Compound, Case, Theory, Remark, Re-S distance (center to ligand) [Å], S-Re-S angle [degrees]
gaseous ReS2⁺, "triplet, cation of: rhenium disulfide", ωB97X-D3(BJ), a ground state's spin is unsure, 2.039, 110